First-principles data

| Compound | Space group | System | Functional | Remark | Result |
|---|---|---|---|---|---|
| Co$_{7}$Ge$_{6}$Zr$_{4}$ | Im$\bar{3}$m | - | DFT (r2SCAN) | doubtful: a missing or small moment may come from starting with too little spin, or none | DOS near E$_{F}$ (about ±0.4 eV) 0.527 states/eV per atom |
| GaVZn$_{2}$ | P4/mmm | - | PET-OMat-S (machine-learned potential) | - | G$_{Hill}$ 64.82 GPa; Hill-averaged Young's modulus 163.2 GPa; second-order elastic constant C$_{11}$ 190.0 GPa; second-order elastic constant C$_{12}$ 90.65 GPa; second-order elastic constant C$_{13}$ 70.85 GPa; second-order elastic constant C$_{33}$ 173.2 GPa |
| (110)-oriented AuB$_{2}$Zr$_{2}$ surface | Cmmm | film 9.1 angstroms in thickness | MVS | - | work function φ 3.24 eV |
| Co$_{4}$NbNi | F$\bar{4}$3m | - | AM05 | - | DOS near E$_{F}$ (about ±0.4 eV) 1.482 states/eV per atom; spin polarisation near the Fermi level -57.05 %; maximum local spin moment 1.142 μB |